{"formula": "CaLaGa3S7", "sg": "P21, #4", "xc": "r²SCAN", "highest lattice vibrational frequency [cm^-1]": 437, "highest Γ-point LO phonon wavenumber [cm^-1]": 432, "average phonon frequency [cm^-1]": 207, "Debye temperature θ_D from the average phonon frequency [K]": 397, "largest gap in the phonon spectrum [cm^-1]": 38, "phonon zero-point energy E_ZP [meV atom⁻¹]": 38.5}
{"formula": "NbNiIn", "sg": "F-43m, #216", "xc": "r²SCAN", "remark": "may be too low, without LO-TO splitting", "highest lattice vibrational frequency [cm^-1]": 272}
{"formula": "LiLa4CuO8", "sg": "Cmmm, #65", "xc": "r²SCAN", "highest lattice vibrational frequency [cm^-1]": 742, "highest Γ-point LO phonon wavenumber [cm^-1]": 733, "average phonon frequency [cm^-1]": 290, "Debye temperature θ_D from the average phonon frequency [K]": 556, "largest gap in the phonon spectrum [cm^-1]": 0, "phonon zero-point energy E_ZP [meV atom⁻¹]": 53.9}
{"formula": "fcc NbH2", "xc": "r²SCAN", "highest lattice vibrational frequency [cm^-1]": 1401, "average phonon frequency [cm^-1]": 876, "Debye temperature θ_D from the average phonon frequency [K]": 1681, "largest gap in the phonon spectrum [cm^-1]": 840, "phonon zero-point energy E_ZP [meV atom⁻¹]": 163.0, "constant-volume specific heat (Cv, 298 K) [J/g·K]": 0.300}
{"formula": "Mn(H2PO2)2", "sg": "R-3", "xc": "r²SCAN", "highest lattice vibrational frequency [cm^-1]": 2441, "average phonon frequency [cm^-1]": 769, "Debye temperature θ_D from the average phonon frequency [K]": 1476, "largest gap in the phonon spectrum [cm^-1]": 1151, "phonon zero-point energy E_ZP [meV atom⁻¹]": 143.1, "constant-volume specific heat (Cv, 298 K) [J/g·K]": 0.793}
{"formula": "BaGd2PdO5", "sg": "P4/mbm, #127", "xc": "r²SCAN", "highest lattice vibrational frequency [cm^-1]": 697, "average phonon frequency [cm^-1]": 271, "Debye temperature θ_D from the average phonon frequency [K]": 520, "largest gap in the phonon spectrum [cm^-1]": 121, "phonon zero-point energy E_ZP [meV atom⁻¹]": 50.4, "constant-volume specific heat (Cv, 298 K) [J/g·K]": 0.296}
{"formula": "Gd2Ge2O7", "sg": "P41212", "xc": "r²SCAN", "highest lattice vibrational frequency [cm^-1]": 881, "highest Γ-point LO phonon wavenumber [cm^-1]": 880, "average phonon frequency [cm^-1]": 363, "Debye temperature θ_D from the average phonon frequency [K]": 697, "largest gap in the phonon spectrum [cm^-1]": 126, "phonon zero-point energy E_ZP [meV atom⁻¹]": 67.5}
{"formula": "Rb3Fe2S4", "sg": "Pnma, #62", "xc": "r2SCAN+rVV10", "highest lattice vibrational frequency [cm^-1]": 378, "average phonon frequency [cm^-1]": 165, "Debye temperature θ_D from the average phonon frequency [K]": 316, "largest gap in the phonon spectrum [cm^-1]": 51, "phonon zero-point energy E_ZP [meV atom⁻¹]": 30.7, "constant-volume specific heat (Cv, 298 K) [J/g·K]": 0.422}
{"formula": "Mg8ZnN6", "sg": "P63/mcm, #193", "xc": "r²SCAN", "remark": "has imaginary modes", "highest lattice vibrational frequency [cm^-1]": 718, "highest Γ-point LO phonon wavenumber [cm^-1]": 718}
{"formula": "Rb2ZnGeSe4", "sg": "I-42m, #121", "xc": "r2SCAN+rVV10", "highest lattice vibrational frequency [cm^-1]": 297, "highest Γ-point LO phonon wavenumber [cm^-1]": 297, "average phonon frequency [cm^-1]": 131, "Debye temperature θ_D from the average phonon frequency [K]": 251, "largest gap in the phonon spectrum [cm^-1]": 35, "phonon zero-point energy E_ZP [meV atom⁻¹]": 24.3}
{"formula": "Ba6PdSe5", "sg": "C2/m", "xc": "r2SCAN+rVV10", "highest lattice vibrational frequency [cm^-1]": 168, "highest Γ-point LO phonon wavenumber [cm^-1]": 168, "average phonon frequency [cm^-1]": 93, "Debye temperature θ_D from the average phonon frequency [K]": 178, "largest gap in the phonon spectrum [cm^-1]": 0, "phonon zero-point energy E_ZP [meV atom⁻¹]": 17.3}
{"formula": "HgC3NH4Cl2", "sg": "P-1, #2", "xc": "r2SCAN+rVV10", "highest lattice vibrational frequency [cm^-1]": 3166, "average phonon frequency [cm^-1]": 919, "Debye temperature θ_D from the average phonon frequency [K]": 1763, "largest gap in the phonon spectrum [cm^-1]": 1404, "phonon zero-point energy E_ZP [meV atom⁻¹]": 170.9, "constant-volume specific heat (Cv, 298 K) [J/g·K]": 0.430}
{"formula": "ordered Sr0.75Ca0.25CuO2", "sg": "Pmmm, #47", "xc": "r²SCAN", "remark": "has imaginary modes; may be too low, without LO-TO splitting", "highest lattice vibrational frequency [cm^-1]": 612}
{"formula": "Ba3Hf2TiO9", "sg": "P-3m1, #164", "xc": "r²SCAN", "highest lattice vibrational frequency [cm^-1]": 803, "highest Γ-point LO phonon wavenumber [cm^-1]": 796, "average phonon frequency [cm^-1]": 291, "Debye temperature θ_D from the average phonon frequency [K]": 558, "largest gap in the phonon spectrum [cm^-1]": 111, "phonon zero-point energy E_ZP [meV atom⁻¹]": 54.1}
{"formula": "VSb3(PO4)6", "sg": "P1, #1", "xc": "r2SCAN+U", "highest lattice vibrational frequency [cm^-1]": 1313, "highest Γ-point LO phonon wavenumber [cm^-1]": 1311, "average phonon frequency [cm^-1]": 513, "Debye temperature θ_D from the average phonon frequency [K]": 984, "largest gap in the phonon spectrum [cm^-1]": 281, "phonon zero-point energy E_ZP [meV atom⁻¹]": 95.4}
{"formula": "tetragonal PbVO3", "xc": "r2SCAN+U", "highest lattice vibrational frequency [cm^-1]": 978, "highest Γ-point LO phonon wavenumber [cm^-1]": 968, "average phonon frequency [cm^-1]": 325, "Debye temperature θ_D from the average phonon frequency [K]": 623, "largest gap in the phonon spectrum [cm^-1]": 198, "phonon zero-point energy E_ZP [meV atom⁻¹]": 60.4}
{"formula": "LaCuSe2", "sg": "P21/c, #14", "xc": "r²SCAN", "highest lattice vibrational frequency [cm^-1]": 213, "highest Γ-point LO phonon wavenumber [cm^-1]": 213, "average phonon frequency [cm^-1]": 122, "Debye temperature θ_D from the average phonon frequency [K]": 234, "largest gap in the phonon spectrum [cm^-1]": 0, "phonon zero-point energy E_ZP [meV atom⁻¹]": 22.7}
{"formula": "MgTaMoO6", "sg": "P42nm", "xc": "r2SCAN+U", "highest lattice vibrational frequency [cm^-1]": 866}
{"formula": "CaGe2NbO7", "sg": "C2, #5", "xc": "r²SCAN", "highest lattice vibrational frequency [cm^-1]": 901, "highest Γ-point LO phonon wavenumber [cm^-1]": 901, "average phonon frequency [cm^-1]": 382, "Debye temperature θ_D from the average phonon frequency [K]": 732, "largest gap in the phonon spectrum [cm^-1]": 98, "phonon zero-point energy E_ZP [meV atom⁻¹]": 71.0}
{"formula": "Cs3AsO4", "sg": "Pnma", "xc": "r²SCAN", "highest lattice vibrational frequency [cm^-1]": 816, "highest Γ-point LO phonon wavenumber [cm^-1]": 816, "average phonon frequency [cm^-1]": 254, "Debye temperature θ_D from the average phonon frequency [K]": 487, "largest gap in the phonon spectrum [cm^-1]": 352, "phonon zero-point energy E_ZP [meV atom⁻¹]": 47.2}
{"formula": "tau-boride Ta2Ni21B6", "xc": "r²SCAN", "highest lattice vibrational frequency [cm^-1]": 583, "average phonon frequency [cm^-1]": 273, "Debye temperature θ_D from the average phonon frequency [K]": 524, "largest gap in the phonon spectrum [cm^-1]": 136, "phonon zero-point energy E_ZP [meV atom⁻¹]": 50.8, "constant-volume specific heat (Cv, 298 K) [J/g·K]": 0.370}
{"formula": "LuOBr", "sg": "P4/nmm, #129", "xc": "r2SCAN+rVV10", "highest lattice vibrational frequency [cm^-1]": 653, "highest Γ-point LO phonon wavenumber [cm^-1]": 599, "average phonon frequency [cm^-1]": 238, "Debye temperature θ_D from the average phonon frequency [K]": 457, "largest gap in the phonon spectrum [cm^-1]": 169, "phonon zero-point energy E_ZP [meV atom⁻¹]": 44.3}
{"formula": "YVSe4", "sg": "P-1, #2", "xc": "r2SCAN+rVV10", "highest lattice vibrational frequency [cm^-1]": 425, "highest Γ-point LO phonon wavenumber [cm^-1]": 425, "average phonon frequency [cm^-1]": 164, "Debye temperature θ_D from the average phonon frequency [K]": 314, "largest gap in the phonon spectrum [cm^-1]": 112, "phonon zero-point energy E_ZP [meV atom⁻¹]": 30.5}
{"formula": "BaSrGeO4", "sg": "P212121", "xc": "r²SCAN", "highest lattice vibrational frequency [cm^-1]": 813, "highest Γ-point LO phonon wavenumber [cm^-1]": 813, "average phonon frequency [cm^-1]": 299, "Debye temperature θ_D from the average phonon frequency [K]": 574, "largest gap in the phonon spectrum [cm^-1]": 268, "phonon zero-point energy E_ZP [meV atom⁻¹]": 55.7}
{"formula": "Li4TlF7", "sg": "F-43m, #216", "xc": "r²SCAN", "highest lattice vibrational frequency [cm^-1]": 617, "highest Γ-point LO phonon wavenumber [cm^-1]": 617, "average phonon frequency [cm^-1]": 309, "Debye temperature θ_D from the average phonon frequency [K]": 593, "largest gap in the phonon spectrum [cm^-1]": 22, "phonon zero-point energy E_ZP [meV atom⁻¹]": 57.5}
{"formula": "MgMnTeO6", "sg": "P312, #149", "xc": "r2SCAN+U", "highest lattice vibrational frequency [cm^-1]": 734, "highest Γ-point LO phonon wavenumber [cm^-1]": 731, "average phonon frequency [cm^-1]": 425, "Debye temperature θ_D from the average phonon frequency [K]": 816, "largest gap in the phonon spectrum [cm^-1]": 53, "phonon zero-point energy E_ZP [meV atom⁻¹]": 79.1}
{"formula": "ordered BeSn0.5Ge0.5As2", "sg": "I-4, #82", "xc": "r²SCAN", "highest lattice vibrational frequency [cm^-1]": 546, "highest Γ-point LO phonon wavenumber [cm^-1]": 546, "average phonon frequency [cm^-1]": 249, "Debye temperature θ_D from the average phonon frequency [K]": 477, "largest gap in the phonon spectrum [cm^-1]": 186, "phonon zero-point energy E_ZP [meV atom⁻¹]": 46.3}
{"formula": "BaZn(SO4)2", "sg": "P-3, #147", "xc": "r²SCAN", "highest lattice vibrational frequency [cm^-1]": 1223, "highest Γ-point LO phonon wavenumber [cm^-1]": 1213, "average phonon frequency [cm^-1]": 473, "Debye temperature θ_D from the average phonon frequency [K]": 907, "largest gap in the phonon spectrum [cm^-1]": 355, "phonon zero-point energy E_ZP [meV atom⁻¹]": 87.9}
{"formula": "Ga2Se2S", "sg": "Cc, #9", "xc": "r²SCAN", "highest lattice vibrational frequency [cm^-1]": 415, "highest Γ-point LO phonon wavenumber [cm^-1]": 415, "average phonon frequency [cm^-1]": 180, "Debye temperature θ_D from the average phonon frequency [K]": 346, "largest gap in the phonon spectrum [cm^-1]": 104, "phonon zero-point energy E_ZP [meV atom⁻¹]": 33.6}
{"formula": "Lu2W3O12", "sg": "Pbcn", "xc": "r²SCAN", "highest lattice vibrational frequency [cm^-1]": 1023, "average phonon frequency [cm^-1]": 364, "Debye temperature θ_D from the average phonon frequency [K]": 699, "largest gap in the phonon spectrum [cm^-1]": 469, "phonon zero-point energy E_ZP [meV atom⁻¹]": 67.8, "constant-volume specific heat (Cv, 298 K) [J/g·K]": 0.293}
{"formula": "RbSF5", "sg": "Pnma, #62", "xc": "r²SCAN", "highest lattice vibrational frequency [cm^-1]": 786, "highest Γ-point LO phonon wavenumber [cm^-1]": 786, "average phonon frequency [cm^-1]": 281, "Debye temperature θ_D from the average phonon frequency [K]": 540, "largest gap in the phonon spectrum [cm^-1]": 90, "phonon zero-point energy E_ZP [meV atom⁻¹]": 52.3}
{"formula": "CaGe2O5", "sg": "Pbam", "xc": "r²SCAN", "highest lattice vibrational frequency [cm^-1]": 794, "average phonon frequency [cm^-1]": 410, "Debye temperature θ_D from the average phonon frequency [K]": 786, "largest gap in the phonon spectrum [cm^-1]": 0, "phonon zero-point energy E_ZP [meV atom⁻¹]": 76.2, "constant-volume specific heat (Cv, 298 K) [J/g·K]": 0.539}